First-principles data

Pt2Ta3Ti3 [#25] by r2SCAN => minimum Ti–Ta interatomic distance 2.53 angstrom, NN Ti–Ti separation 2.53 angstrom, NN Ta–Ta separation 2.56 angstrom, minimum Ti–Pt interatomic distance 2.83 angstrom
INdO6Sr [#163] by r2SCAN => minimum I–O interatomic distance 1.89 angstrom, minimum Nd–O interatomic distance 2.38 angstrom, minimum Sr–O interatomic distance 2.56 angstrom
RhScYZn [#216] by r2SCAN => minimum Sc–Rh interatomic distance 2.93 angstrom, minimum Y–Zn interatomic distance 2.93 angstrom
Au3Ca6Ge5 [#8] by r2SCAN => NN Ge–Ge separation 2.54 angstrom, minimum Au–Ge interatomic distance 2.59 angstrom, minimum Ca–Au interatomic distance 3.07 angstrom, minimum Ca–Ge interatomic distance 3.07 angstrom
Hf4IrAu [P4/mmm] by r2SCAN => minimum Hf–Ir interatomic distance 2.83 angstrom, minimum Hf–Au interatomic distance 2.96 angstrom
Cl6ISe6W [#2] by r²SCAN+U+rVV10 => NN Se–Se separation 2.29 angstrom, minimum W–Cl interatomic distance 2.33 angstrom, minimum Se–I interatomic distance 2.76 angstrom
Ge2PdPtSr [#129] by r2SCAN => minimum Pt–Ge interatomic distance 2.52 angstrom, minimum Pd–Ge interatomic distance 2.54 angstrom, minimum Sr–Ge interatomic distance 3.31 angstrom
O8RbRu2Sr [#12] by r2SCAN => minimum Ru–O interatomic distance 1.72 angstrom, minimum Sr–O interatomic distance 2.50 angstrom, minimum Rb–O interatomic distance 2.92 angstrom